Simulation summary

Crystal & Case & Method & Harmonic wavenumber ν̃ of the highest-frequency guest mode (rigid membrane) [cm⁻¹] & Guest harmonic frequency ω (mode 2 in descending order, sheet held rigid) [cm⁻¹] & ω_harm of the guest (3rd highest mode, frozen sheet) [cm⁻¹] & 4th highest normal-mode frequency of the guest in the harmonic, frozen-sheet approximation [cm⁻¹] & 5th highest normal-mode frequency of the guest in the harmonic, frozen-sheet approximation [cm⁻¹] & 6th highest normal-mode frequency of the guest in the harmonic, frozen-sheet approximation [cm⁻¹] \\
\hline
one CH4 molecule on free-standing monolayer h-BN with a triangular nine-atom hole (six B and three N) whose 9 rim atoms each carry one H & transition-state structure for through-plane transport & r2SCAN+rVV10 & 3150 & 3137 & 3137 & 3030 & 1571 & 1534 \\